DFT results

B3LYP-D4/C-PCM with no outer waters gives aqueous [Zn(C5H7O2)(OH)(H2O)3] (octahedral, singlet, ligand bound by 2 carbonyl O; ligand, in any protonation state: acetylacetonate) a shortest bond length from Zn to the ligand's carbonyl O of 2.042 Å, a longest bond length from Zn to the ligand's carbonyl O of 2.074 Å, a Zn–O$_{OH}$ distance of 1.954 Å, a shortest Zn–OH2 bond length of 2.269 Å and a Zn–H2O bond length (max) of 2.287 Å.